{"formula": "Mg3Y3Au2Cu", "sg": "P31m", "xc": "r²SCAN+D3(BJ)+SOC", "density of states within about 0.4 eV of the Fermi energy [states/eV per atom]": 0.707}
{"formula": "CaLa2In9", "sg": "P4/mmm", "xc": "MS0", "density of states within about 0.4 eV of the Fermi energy [states/eV per atom]": 0.489}
{"formula": "ScRh4", "sg": "C2/m", "case": "La atom occupying a Sc lattice site, 1 in 6", "xc": "r²SCAN", "density of states within about 0.4 eV of the Fermi energy [states/eV per atom]": 1.030}
{"formula": "ordered Ta0.25Nb0.75Al3", "sg": "P2/m", "case": "neutral Nb-on-Al antisite defect (site 6 of 6), 32-atom cell", "xc": "rev-vdW-DF2", "density of states within about 0.4 eV of the Fermi energy [states/eV per atom]": 0.261}
{"formula": "Fe5Pt6Ni", "sg": "Cmmm", "xc": "optB88-vdW", "density of states within about 0.4 eV of the Fermi energy [states/eV per atom]": 0.854, "near-EF spin polarization [%]": -49.59, "largest on-site spin moment [μB]": 3.054}
{"formula": "LaCo2", "sg": "Fd-3m", "case": "Ni atom occupying a Co lattice site, 1 in 16", "xc": "r²SCAN", "remark": "doubtful", "density of states within about 0.4 eV of the Fermi energy [states/eV per atom]": 0.772, "near-EF spin polarization [%]": -39.95, "net μ_spin per cell [μB]": 10.47}
{"formula": "Ca5Mg", "sg": "P-6m2", "xc": "HSE06", "density of states within about 0.4 eV of the Fermi energy [states/eV per atom]": 0.912}
{"formula": "BaIr", "sg": "P6_3/mmc", "case": "neutral C in an interstitial position, 32-atom cell", "xc": "mBEEF", "remark": "doubtful", "density of states within about 0.4 eV of the Fermi energy [states/eV per atom]": 0.534}